[r²SCAN+rVV10, for the best-conducting or the mean polarisation] SrLaTe2 (space group R-3m) (remark: above a zero of ε1 at 1.31 eV that is too damped to count): energy of the first plasmon for the polarisation of highest conductivity or averaged over polarisations = 10.20 eV